{"formula": "Pd2CrTe4", "sg": "C2/m", "case": "spins up-down-up-down", "xc": "LDA", "net magnetic moment μ [μB/atom]": 0.0}
{"formula": "H4NiNBr3", "sg": "P63", "xc": "r²SCAN", "net magnetic moment μ [μB/atom]": 0.2}